DFT results

Task: estimate the DFT (r2SCAN) result for Gd4CoCd (space group F-43m).
Answer: E_f -0.17 eV atom⁻¹

Task: estimate the DFT (r2SCAN) result for KNaSO₄ (space group P3̄m1).
Answer: 3p orbital population per K atom (occupied states) 6.0, occupied K 3p band centre relative to the VBM -11.01 eV, 3p orbital population per S atom (occupied states) 1.2, occupied S 3p band centre relative to the VBM -5.74 eV, 2p orbital population per O atom (occupied states) 5.0 and occupied O 2p band centre relative to the VBM -2.46 eV

Q: What does r2SCAN+rVV10 give for RbLuMgS₃ (space group Cmcm)?
A: The occupied S 3p band centre relative to the VBM is -1.59 eV.

Q: What does r2SCAN+rVV10 give for MgHgSeS (space group R3m)?
A: The mh (∥ ab) is 0.51 m_e and the hole effective mass along the c axis is 5.9 m_e.

Q: What does r2SCAN+U give for NiOsF₆ (space group R3̄)?
A: The electron effective mass is 16.00 m_e.

Task: estimate the DFT (r2SCAN) result for Gd2(CO3)3 (space group I213).
Answer: magnetic moment per atom 1.00 μB/atom

Task: estimate the DFT (r2SCAN) result for La₂Rh₅SnB₂ (space group P4/mbm).
Answer: unscreened Drude plasma energy 4.09 eV, lowest principal unscreened plasma frequency 3.05 eV, first (lowest) plasmon energy 12.74 eV, solar absorptance αs (opaque) 51 %, visible light transmittance of a 10 nm film 28 % and spectral extent of optical hyperbolicity 0.00 eV

Task: estimate the hybrid DFT (HSE06) result for NaTlZnCl4 (space group P21/m).
Answer: computed E_gap 5.24 eV

Task: estimate the r2SCAN+rVV10 result for K₂Pr₄O₂Cl₉ (space group P2₁/m).
Answer: average Bader volume of K 21.3 Å^3, average Bader volume of Pr 19.6 Å^3, average Bader volume of O 12.7 Å^3 and average Bader volume of Cl 30.7 Å^3

Q: What does DFT (r2SCAN) give for Zr₂TiBi (space group P4/mmm)?
A: The magnetic moment per atom is 0.00 μB/atom.

Task: estimate the DFT (r2SCAN) result for Fe₃PtAl₄ (space group Pmmm).
Answer: shortest Fe–Al bond length 2.56 Å and shortest Pt–Al bond length 2.60 Å

Task: estimate the DFT (r2SCAN) result for Mg4As2O (space group I4/mmm).
Answer: m*_DOS (electrons) 0.51 m_e, effective conduction band density of states (300 K) 9.1e+18 per cm³, energy of the next conduction band above the lowest one 1.59 eV, mh 0.51 m_e, density-of-states mass md* for holes 3.0 m_e and Nv at 300 K 1.3e+20 per cm³

Task: estimate the DFT (r2SCAN) result for ZrFeIr (space group Imma).
Answer: stiffness matrix element C11 294 GPa, stiffness matrix element C12 114 GPa, stiffness matrix element C13 169 GPa, stiffness matrix element C22 373 GPa, stiffness matrix element C23 115 GPa and stiffness matrix element C33 316 GPa

Task: estimate the hybrid DFT (HSE06) result for Na₃LaNd₂Te₆ (space group C2/m) (remark: 4f levels left out).
Answer: computed E_gap 1.83 eV

Q: What does r2SCAN+rVV10 give for C5H9N2O8Tb (space group C2221)?
A: The electric field gradient (EFG) Vzz at nitrogen nuclei is -5.07 ×10²¹ V/m², the electric field gradient asymmetry η at the nitrogen nucleus is 0.48, the absolute value of eQV_zz/h at the nitrogen nucleus is 2.51 MHz and the max. NQR freq. (N) is 2.18 MHz.

Task: estimate the r2SCAN+U result for NiV(BO3)2 (space group P-1).
Answer: AFM–PM transition temperature TN 53 K, TMF 78 K, Curie–Weiss θ -50 K, bandwidth of spin-wave excitations 42 meV, maximum magnon velocity 9.5 km s⁻¹ and lowest spin-wave speed c_min 4.9 km s⁻¹